DFT results

V2NbTa2C5 (I4/mmm), (110)-oriented surface, 4.3 Å thick layer by r2SCAN meta-GGA → average nearest-neighbour interatomic distance 2.075 angstrom, vertical distance between the film's topmost and bottommost nuclei 2.349 angstrom, minimum atomic pair distance r_min 1.983 angstrom
Pd7SnGe2 (I4/mmm), (100)-oriented surface, 8.0 Å thick layer by r2SCAN meta-GGA → average nearest-neighbour interatomic distance 2.524 angstrom, vertical distance between the film's topmost and bottommost nuclei 6.282 angstrom, minimum atomic pair distance r_min 2.459 angstrom
PdAuSnSb (P3m1), (11-20)-oriented surface, 8.4 Å thick layer by r2SCAN meta-GGA → average nearest-neighbour interatomic distance 2.695 angstrom, vertical distance between the film's topmost and bottommost nuclei 6.517 angstrom, minimum atomic pair distance r_min 2.636 angstrom
NiPbF6 (R-3), (10-10)-oriented surface, 4.5 Å thick layer by r2SCAN meta-GGA → average nearest-neighbour interatomic distance 1.989 angstrom, vertical distance between the film's topmost and bottommost nuclei 4.426 angstrom, minimum atomic pair distance r_min 1.912 angstrom
MgMnAu2, slab model of the (110) surface, thickness of about 9 Å, with substitution of the outermost Mg by Al by DFT (PBEsol) → average nearest-neighbour interatomic distance 2.720 angstrom, geometric thickness (center to center of the outermost atoms) 6.746 angstrom, nearest-neighbor distance between a substituted site and the rest of the film 2.682 angstrom
VGaO3 (Cmcm), (010)-oriented surface, 12.1 Å thick layer by HSE06 hybrid DFT (remark: not the ground state) → average nearest-neighbour interatomic distance 1.867 angstrom, vertical distance between the film's topmost and bottommost nuclei 10.30 angstrom, minimum atomic pair distance r_min 1.823 angstrom
Zr2Ti2CrN5 (I4/mmm), (110)-oriented surface, 4.4 Å thick layer by r2SCAN meta-GGA → average nearest-neighbour interatomic distance 2.103 angstrom, vertical distance between the film's topmost and bottommost nuclei 2.335 angstrom, minimum atomic pair distance r_min 2.047 angstrom
Ca3Pd2Ga3Ge (P-62m), (10-10) surface, 12.6 Å film by r2SCAN meta-GGA → average nearest-neighbour interatomic distance 2.750 angstrom, vertical distance between the film's topmost and bottommost nuclei 11.32 angstrom, minimum atomic pair distance r_min 2.564 angstrom